r2SCAN+D3(BJ) gives BSeS in P-1, No. 2 a directionally averaged hole effective mass (harmonic mean) of 0.815 m_0, a G_VRH of 10.10 GPa, a Hill-averaged Young's modulus of 24.71 GPa and a polycrystalline Poisson's ratio ν (Hill average) of 0.223.